PdSn [Pnma]
functional: r2SCAN meta-GGA
compression modulus: 108 GPa

Sc3CuAl7Ge (112) surface [Pmmm]
functional: r2SCAN meta-GGA
work function φ: 4.25 eV

CaNi2Al8 [Pbam]
functional: r2SCAN meta-GGA
compression modulus: 99 GPa

Pt2TiO6 [P42/mnm]
functional: Boltzmann equation in r2SCAN
r2SCAN BTE coherent share of κ_lat at 300 K: 1.39 %
maximum-to-minimum directional phonon thermal conductivity ratio at 300 K from the r²SCAN functional: 1.3
lattice thermal conductivity along the least conductive direction at 300 K (r2SCAN): 24.93 W/mK
average frequency-normalised phonon broadening at 300 K at the r2SCAN level: 0.8 %
r2SCAN BTE lattice thermal conductivity at 300 K, averaged over x, y and z: 27.52 W/mK